[DFT (PBE)] HfSnSe4, ultrathin sheet, at the lattice parameters of HfSnS4: mean density of states in a window of roughly ±0.2 eV centred on E_F = 0.198 states/eV per atom
[DFT (r2SCAN)] Pt6Ge2Si (space group P-6), -0.8% biaxial strain in the (11-20) plane: calculated E_gap = 0.00 eV
[DFT (PBEsol)] AlInGa4As6 (space group Cm, monoclinic), +1.2% biaxial strain parallel to (001): a = 7.105 Å, cell parameter along the b axis = 12.31 Å, c = 6.993 Å, calculated density = 5.026 g cm⁻³, ⟨d_NN⟩ = 2.471 Å, shortest Al nearest-neighbour distance = 2.451 Å
[AM05] LuCuO2 (space group R-3m, rhombohedral), pressure: 1.5 GPa (remark: doubtful): hole effective mass (harmonic mean over directions) = 1.323 mₑ